Q: What does ωB97M-V/SMD//B3LYP-D4 with 12 explicit outer waters plus a DLPNO-CCSD(T) correction found without them give for the complex formation equilibrium [Ga(H<sub>2</sub>O)<sub>6</sub>]³⁺ + C<sub>4</sub>H<sub>13</sub>N<sub>3</sub> ⇄ [Ga(C<sub>4</sub>H<sub>13</sub>N<sub>3</sub>)(H<sub>2</sub>O)<sub>3</sub>]³⁺ + 3 H<sub>2</sub>O in aqueous medium (ligand, in any protonation state: diethylenetriamine) (remark: the same calculation in ωB97M-V/SMD missed its lab check; the method's mean absolute error on like measurements is 2.3 log units)?
A: The decadic logarithm of the complexation constant at 25 °C is 18.6.

Q: What does r²SCAN-D4/SMD//B3LYP-D4 with 12 explicit outer waters give for the conversion of aqueous [La(C<sub>2</sub>H<sub>4</sub>NO<sub>2</sub>)(H<sub>2</sub>O)<sub>8</sub>]²⁺ to [La(C<sub>2</sub>H<sub>4</sub>NO<sub>2</sub>)<sub>2</sub>(H<sub>2</sub>O)<sub>5</sub>]⁺ with uptake of one C<sub>2</sub>H<sub>4</sub>NO<sub>2</sub>⁻ and loss of 3 H<sub>2</sub>O (ligand, in any protonation state: glycinate) (remark: the same calculation in ωB97M-V/SMD missed its lab check; the method's mean absolute error on like measurements is 2.9 log units)?
A: The decadic logarithm of the complexation constant at 25 °C is 1.5.